Simulation summary

- wurtzite ZnO co-doped with Li (4.17% of cation sites) and Al (4.17% of cation sites), σ = 0, monodomain, single SQS configuration, Zn44Li2Al2O48: LDA (remark: not checked against measurements) elastic stiffness coefficient c11 (Voigt notation) 214 GPa, elastic stiffness coefficient c12 (Voigt notation) 131 GPa, elastic stiffness coefficient c13 (Voigt notation) 115 GPa, elastic stiffness coefficient c33 (Voigt notation) 228 GPa, elastic stiffness coefficient c44 (Voigt notation) 38 GPa
- Sc-substituted wurtzite GaN (20.8% cation-site substitution), σ = 0, monodomain, single SQS configuration, Ga38Sc10N48: PBEsol (remark: not checked against measurements) elastic stiffness coefficient c11 (Voigt notation) 294 GPa, elastic stiffness coefficient c12 (Voigt notation) 133 GPa, elastic stiffness coefficient c13 (Voigt notation) 113 GPa, elastic stiffness coefficient c33 (Voigt notation) 278 GPa, elastic stiffness coefficient c44 (Voigt notation) 76 GPa
- Er-substituted wurtzite AlN (50% cation-site substitution), σ = 0, monodomain, single SQS configuration, Al24Er24N48: HSE06 (remark: not checked against measurements) elastic stiffness coefficient c11 (Voigt notation) 218 GPa, elastic stiffness coefficient c12 (Voigt notation) 127 GPa, elastic stiffness coefficient c13 (Voigt notation) 118 GPa, elastic stiffness coefficient c33 (Voigt notation) 173 GPa, elastic stiffness coefficient c44 (Voigt notation) 81 GPa
- Hf0.5Zr0.5O2:Ce (Pca2₁, Ce on 6.25% of cation sites), coherently strained (111) film, 0% biaxial, disorder represented by one Hf15Zr15Ce2O64 quasirandom cell, single ferroelectric domain, 1-axis long, 3-axis parallel to the fluorite-referenced polarization: PBEsol (remark: not checked against measurements) elastic stiffness coefficient c11 (Voigt notation) 365 GPa, elastic stiffness coefficient c22 (Voigt notation) 381 GPa, elastic stiffness coefficient c33 (Voigt notation) 371 GPa, elastic stiffness coefficient c23 (Voigt notation) 131 GPa, elastic stiffness coefficient c13 (Voigt notation) 117 GPa, elastic stiffness coefficient c12 (Voigt notation) 148 GPa